First-principles data

r2SCAN+rVV10 predicts that Re2SeS3 [P-1] has a gap slope with pressure of -59.5 meV/GPa, a calculated gap slope with log volume of 2.16 eV and a hydrostatic bulk modulus of 36.3 GPa.
r2SCAN+rVV10 predicts that C12H9I2N3Pb [Cc] has a gap slope with pressure of -139 meV/GPa, a calculated gap slope with log volume of 1.67 eV, a calculated least direct gap slope with log volume of 1.01 eV and a hydrostatic bulk modulus of 12.0 GPa.
r2SCAN+rVV10 predicts that Rb2HgSe2 [Ibam] has a gap slope with pressure of 96.9 meV/GPa, a calculated gap slope with log volume of -2.13 eV, a calculated least direct gap slope with log volume of -2.13 eV and a hydrostatic bulk modulus of 22.0 GPa.
r²SCAN predicts that Cu2GeS3 [Cmc2_1] has a gap slope with pressure of 52.4 meV/GPa, a calculated gap slope with log volume of -4.27 eV, a calculated least direct gap slope with log volume of -4.27 eV and a hydrostatic bulk modulus of 81.5 GPa.
r²SCAN predicts that La3ZnAlS7 [P63] has a gap slope with pressure of -41.5 meV/GPa, a calculated gap slope with log volume of 2.40 eV, a calculated least direct gap slope with log volume of 2.35 eV and a hydrostatic bulk modulus of 57.7 GPa.
r2SCAN+rVV10 gives AuCuF5 [C2/c] a gap slope with pressure of -80.5 meV/GPa, a calculated gap slope with log volume of 2.11 eV, a calculated least direct gap slope with log volume of 1.67 eV, a log moment slope with log volume of 0.02 and a hydrostatic bulk modulus of 26.2 GPa.
r²SCAN gives glaserite-type Mo2NaCs3O8 a gap slope with pressure of -9.0 meV/GPa, a calculated gap slope with log volume of 0.24 eV, a calculated least direct gap slope with log volume of -0.03 eV and a hydrostatic bulk modulus of 26.9 GPa.
r2SCAN+U predicts that TaTiO4 [Cmmm] has a gap slope with pressure of -29.9 meV/GPa, a calculated gap slope with log volume of 6.06 eV, a calculated least direct gap slope with log volume of 6.06 eV, a log moment slope with log volume of 0.44 and a hydrostatic bulk modulus of 203 GPa.
r²SCAN gives PtSrF6 [R-3m] a gap slope with pressure of 7.5 meV/GPa, a calculated gap slope with log volume of -0.48 eV, a calculated least direct gap slope with log volume of -0.94 eV and a hydrostatic bulk modulus of 64.6 GPa.
r²SCAN gives SnBaF6 [R-3m] a gap slope with pressure of 39.0 meV/GPa, a calculated gap slope with log volume of -2.21 eV, a calculated least direct gap slope with log volume of -2.21 eV and a hydrostatic bulk modulus of 56.5 GPa.
r2SCAN+U predicts that RhCo5O8 [R-3m] has a gap slope with pressure of 7.1 meV/GPa, a calculated gap slope with log volume of -1.46 eV, a calculated least direct gap slope with log volume of -1.46 eV, a log moment slope with log volume of 1.62 and a hydrostatic bulk modulus of 207 GPa.
r²SCAN gives HfLi2O3 [C2/c] a gap slope with pressure of -16.8 meV/GPa, a calculated gap slope with log volume of 1.66 eV, a calculated least direct gap slope with log volume of 0.62 eV and a hydrostatic bulk modulus of 98.9 GPa.
r²SCAN predicts that Sr2C3 [Fdd2] has a gap slope with pressure of -5.3 meV/GPa, a calculated gap slope with log volume of 0.30 eV, a calculated least direct gap slope with log volume of -1.06 eV and a hydrostatic bulk modulus of 56.6 GPa.
r2SCAN+rVV10 predicts that TlBCl4 [P-42_1c] has a gap slope with pressure of -31.7 meV/GPa, a calculated gap slope with log volume of 0.51 eV, a calculated least direct gap slope with log volume of 0.44 eV and a hydrostatic bulk modulus of 16.0 GPa.
r2SCAN+rVV10 gives AlInZnSe4 [I-4] a gap slope with pressure of 54.5 meV/GPa, a calculated gap slope with log volume of -2.39 eV, a calculated least direct gap slope with log volume of -2.39 eV and a hydrostatic bulk modulus of 43.8 GPa.
r2SCAN+rVV10 predicts that SrSnSe2 [P4/mmm] has a gap slope with pressure of -70.1 meV/GPa, a calculated gap slope with log volume of 3.57 eV, a calculated least direct gap slope with log volume of 3.57 eV and a hydrostatic bulk modulus of 50.9 GPa.
r2SCAN+U gives CrIn3F6 [R-3] a gap slope with pressure of -163 meV/GPa, a calculated gap slope with log volume of 4.09 eV, a calculated least direct gap slope with log volume of 4.09 eV, a log moment slope with log volume of 0.00 and a hydrostatic bulk modulus of 25.0 GPa.
r2SCAN+rVV10 predicts that sulvanite-type TaCu3Te4 has a gap slope with pressure of -39.4 meV/GPa, a calculated gap slope with log volume of 1.50 eV, a calculated least direct gap slope with log volume of 0.50 eV and a hydrostatic bulk modulus of 38.1 GPa.
r2SCAN+rVV10 gives C16H26Cl2N2O16 [P-1] a gap slope with pressure of -82.9 meV/GPa, a calculated gap slope with log volume of 1.62 eV, a calculated least direct gap slope with log volume of 1.47 eV and a hydrostatic bulk modulus of 19.6 GPa.
r²SCAN predicts that Mg3CdO4 [Pmn21] has a gap slope with pressure of 22.9 meV/GPa, a calculated gap slope with log volume of -2.75 eV, a calculated least direct gap slope with log volume of -3.22 eV and a hydrostatic bulk modulus of 120 GPa.
r2SCAN+rVV10 gives ZrGeTe3Se [Cmc2_1] a gap slope with pressure of -164 meV/GPa, a calculated gap slope with log volume of 3.62 eV, a calculated least direct gap slope with log volume of 3.07 eV and a hydrostatic bulk modulus of 22.2 GPa.
In the lab, PbS (Fm-3m) shows a pressure slope of the gap of -91.5 meV/GPa (conduction minimum at L). In the lab, PbS (galena, Fm-3m) shows a bulk modulus of 62.2 GPa (single crystal, 298 K, from single-crystal elastic constants). r2SCAN+rVV10 gives PbS [P6_3mc] a gap slope with pressure of -190 meV/GPa, a calculated gap slope with log volume of 7.15 eV, a calculated least direct gap slope with log volume of 8.73 eV and a hydrostatic bulk modulus of 37.6 GPa.
r²SCAN predicts that Mg2Si2AsP3 [C2] has a gap slope with pressure of -42.1 meV/GPa, a calculated gap slope with log volume of 3.15 eV, a calculated least direct gap slope with log volume of 3.15 eV and a hydrostatic bulk modulus of 74.7 GPa.
r2SCAN+U predicts that CsCoCl3·2H2O [Pcca] has a gap slope with pressure of -26.5 meV/GPa, a calculated gap slope with log volume of 0.52 eV, a calculated least direct gap slope with log volume of 0.45 eV, a log moment slope with log volume of 0.00 and a hydrostatic bulk modulus of 19.6 GPa.
r2SCAN+rVV10 gives TlYTe2 [R-3m] a gap slope with pressure of -149 meV/GPa, a calculated gap slope with log volume of 5.37 eV, a calculated least direct gap slope with log volume of 3.65 eV and a hydrostatic bulk modulus of 36.0 GPa.
r²SCAN predicts that PdK3HS2O6Cl2 [Cmc2_1] has a gap slope with pressure of -23.8 meV/GPa, a calculated gap slope with log volume of 0.46 eV, a calculated least direct gap slope with log volume of 0.41 eV and a hydrostatic bulk modulus of 19.4 GPa.
r²SCAN gives ScO2 [C2/m] a gap slope with pressure of 17.3 meV/GPa, a calculated gap slope with log volume of -3.29 eV, a calculated least direct gap slope with log volume of -3.00 eV and a hydrostatic bulk modulus of 190 GPa.
r2SCAN+rVV10 gives AgBSe2 [C2/m] a gap slope with pressure of -301 meV/GPa, a calculated gap slope with log volume of 4.82 eV, a calculated least direct gap slope with log volume of 4.13 eV and a hydrostatic bulk modulus of 16.0 GPa.
r²SCAN predicts that BaB2S3O13 [Pnma] has a gap slope with pressure of 58.7 meV/GPa, a calculated gap slope with log volume of -1.99 eV, a calculated least direct gap slope with log volume of -2.94 eV and a hydrostatic bulk modulus of 33.8 GPa.
r2SCAN+U gives FeLaCaO4 [I4mm] a gap slope with pressure of -14.4 meV/GPa, a calculated gap slope with log volume of 2.26 eV, a calculated least direct gap slope with log volume of 2.20 eV, a log moment slope with log volume of 0.13 and a hydrostatic bulk modulus of 156 GPa.
r2SCAN+rVV10 predicts that V2CuF12 [P-1] has a gap slope with pressure of -78.2 meV/GPa, a calculated gap slope with log volume of 1.91 eV, a calculated least direct gap slope with log volume of 1.83 eV, a log moment slope with log volume of -0.06 and a hydrostatic bulk modulus of 24.4 GPa.
r²SCAN predicts that HfSr4O6 [R-3c] has a gap slope with pressure of 7.8 meV/GPa, a calculated gap slope with log volume of -0.74 eV and a hydrostatic bulk modulus of 95.3 GPa.